Simulation summary

LDA predicts that Mg_Ti in HfGa2-type Al2Ti (5% Mg doping) has a density of states within about 0.4 eV of the Fermi energy of 0.454 states/eV per atom.

PBEsol gives CdSnPAs [I212121] a formation energy of -0.09 eV per atom.